DFT results

Task: estimate the r2SCAN result for Ag₇Au₂ (space group P3̄1m).
Answer: density ρ 12.24 g/cm^3, E_hull (compound itself excluded from the hull) 14 meV per atom, cohesive energy Ec 3.03 eV/atom and total density of states (TDOS) at EF 0.26 per eV per atom

Task: estimate the HSE06 result for TiSi₂O₆ (space group I4̄2d).
Answer: theoretical minimum direct band gap 6.21 eV, density ρ 2.01 g/cm^3 and E_hull (compound itself excluded from the hull) 39 meV per atom

Task: estimate the r2SCAN+U result for NaBa₁₄GdNi₁₆O₃₂ (space group Pm) (remark: the magnetic order is undecided).
Answer: largest atomic magnetic moment 6.86 μB, spontaneous magnetization 0.08 T and magnetic energy difference ΔE = E_other − EFM (lowest-energy other order) 0.0 meV per magnetic atom

Task: estimate the r2SCAN result for Ni₂GeSb (space group P6̄m2).
Answer: bulk elastic modulus 139 GPa

Task: estimate the HSE06 result for RbHfAsS (space group R3m).
Answer: theoretical band gap 1.0 eV

Task: estimate the r2SCAN result for Mg₃Al₂P₄ (space group P4̄2m).
Answer: total magnetic moment per atom 0.0 μB/atom

Q: What does PBEsol give for a (011̄2) slab of Y₂Ni (space group P3m1) (spin polarization neglected)?
A: The specific surface energy is 1.2 J/m^2.

Task: estimate the r2SCAN+rVV10 result for Mg₂SnSe₄ (space group Cmmm).
Answer: bulk elastic modulus 50 GPa

Q: What does r2SCAN+DMFT at 600 K with a fixed double counting give for Mn₄Fe₁₀Si₄Bi₅ (space group Cmmm) (double counting: fixed, kelvin: 600)?
A: The minimum of the magnetic-ion character at the VBM and at the CBM (DMFT, 0 if gapless or if the gap is set by a wide band) is 0.00 %.

Task: estimate the r2SCAN result for NaRhSi (space group P4/nmm).
Answer: E_f -0.6 eV/atom

Task: estimate the r2SCAN result for La4Ru12Rh3SbAs48 (space group R-3).
Answer: density ρ 7.56 g/cm^3, E_hull (compound itself excluded from the hull) 35 meV per atom, cohesive energy Ec 4.19 eV/atom and total density of states (TDOS) at EF 0.10 per eV per atom

Task: estimate the r2SCAN+rVV10 result for HfGe₂ (space group P6₂22).
Answer: average surface energy γ_avg of the Wulff particle 1.46 J/m^2, particle flatness (Wulff model) 1, elongation of the equilibrium crystal shape 1.14, sphericity of the equilibrium crystal shape 0.92 and formation energy of a 5 nm nanoparticle -0.253 eV/atom

Task: estimate the r2SCAN result for a (102) slab of Cu₃PSe₄ (space group I4̄2m).
Answer: electron work function 5.5 eV

Q: What does r2SCAN give for MgIr2PtGe2 (space group Pnma)?
A: The E_f is -0.4 eV/atom.

Task: estimate the HSE06+D3 result for Y₂Te₃ (space group R3̄m).
Answer: total magnetic moment per atom 0.0 μB/atom

Q: What does r2SCAN give for NaBTeO₅ (space group Pna2₁)?
A: The average volume per atom is 12 A^3/atom.

Q: What does PBEsol give for Ta₈W₆Mo₂PtC₈N₇ (space group P6̄m2)?
A: The average volume per atom is 11 A^3/atom.

Task: estimate the r2SCAN result for a (111) slab of LuB₂C₂ (space group P4/mbm).
Answer: specific surface energy 1.8 J/m^2

Task: estimate the r2SCAN result for Li7SrCo10Al12 (space group Amm2) (remark: the magnetic order is undecided).
Answer: total magnetic moment per atom 0.1 μB/atom

Task: estimate the HSE06 result for LaYAl₂O₆ (space group Pmn2₁).
Answer: theoretical band gap 6.2 eV

Q: What does r2SCAN+rVV10 give for CsSe₄S₅ (space group P1̄)?
A: The total magnetic moment per atom is 0.0 μB/atom.

Q: What does r2SCAN give for MgSc2O4 (space group Fd-3m)?
A: The EST(h⁺) is 0.45 eV and the separation between the STH level and the top of the valence band is 1.68 eV.

Q: What does r2SCAN+rVV10 give for GeSbO₃(AsO₄) (space group P2₁)?
A: The density ρ is 4.47 g/cm^3, the E_hull (compound itself excluded from the hull) is 67 meV per atom and the cohesive energy Ec is 4.49 eV/atom.

Q: What does r2SCAN give for NaBC7 (space group P2/m)?
A: The E_f is -0.1 eV/atom.